[RPBE//r²SCAN+rVV10] GaN(101̄0) terminated by one OH per top Ga and one H per top N, loaded with 1.0 HCl/nm², in-plane supercell area: 0.99 nm2 (remark: a rebuilt layer, which a real surface needn't reach): shift of the vacuum level from the unmodified surface (against the potential deep in the slab) = 0.04 eV
[RPBE//r²SCAN+rVV10] germanium (100)-(2×1) whose dimers each hold one OH and one hydrogen, all OH on the same side of the row, after 1.6 OH per nm² are replaced by chlorine, in-plane supercell area: 1.28 nm2 (remark: r2SCAN+rVV10 missed its lab check on level shifts): shift of the vacuum level from the unmodified surface (against the potential deep in the slab) = 0.57 eV
[rev-vdW-DF2//r²SCAN+rVV10] GaAs(110) slab, initially bare, with Br surface coverage of 8.9 atoms per square nanometre, in-plane supercell area: 1.35 nm2 (remark: a rebuilt layer, which a real surface needn't reach; r2SCAN+rVV10 missed its lab check on level shifts): shift of the vacuum level from the unmodified surface (against the potential deep in the slab) = 0.78 eV
[HSE06//r²SCAN+rVV10] rearranged configuration of a-SiO₂ with surface OH after HF adsorption at 1.4 molecules/nm², in-plane supercell area: 1.45 nm2 (remark: a rebuilt layer, which a real surface needn't reach; one patch of a glass that a learned potential made): shift of the vacuum level from the unmodified surface (against the potential deep in the slab) = 0.77 eV
[r²SCAN+rVV10] initially bare Si(111), with adatoms and rest atoms (2×2), after adsorbing 1.3 I per nm², 1.53 nm² cell (remark: a rebuilt layer, which a real surface needn't reach; this method missed its lab check on level shifts): shift of the vacuum level from the unmodified surface (against the potential deep in the slab) = 0.09 eV
[r²SCAN+rVV10] HBr-dosed m-WO₃(001), initially clean, at an uptake of 2.8 HBr nm⁻², in-plane supercell area: 1.08 nm2: shift of the vacuum level from the unmodified surface (against the potential deep in the slab) = 0.08 eV
[RPBE//r²SCAN+rVV10] SrO-terminated tetragonal SrTiO₃(001), hydroxylated and reconstructed, with bridging OH (two Sr each) and lattice OH, plus 6.6 adsorbed HCl per nm², in-plane supercell area: 1.21 nm2 (remark: a rebuilt layer, which a real surface needn't reach): shift of the vacuum level from the unmodified surface (against the potential deep in the slab) = 2.08 eV
[r²SCAN+rVV10] reconstructed hydroxylated hexagonal La₂O₃(0001) (OH-terminated) with 7.5 OH/nm² replaced by Br, in-plane supercell area: 1.20 nm2 (remark: a rebuilt layer, which a real surface needn't reach): shift of the vacuum level from the unmodified surface (against the potential deep in the slab) = 2.05 eV
[r²SCAN+rVV10] initially bare 4H-SiC(11-20), after adsorbing 18.6 Cl per nm², 1.07 nm² cell (remark: a rebuilt layer, which a real surface needn't reach; this method missed its lab check on level shifts): shift of the vacuum level from the unmodified surface (against the potential deep in the slab) = -0.09 eV